## hafnium diboride in P6/mmm, vacancy-assisted Re migration, on Hf's site, paired with a vacancy of Hf
RPBE on r²SCAN geometries results
remark: the same calculation in r2SCAN missed its lab check; may not be converged with the cell's size
Q at fixed vacancy concentration: 5.01 eV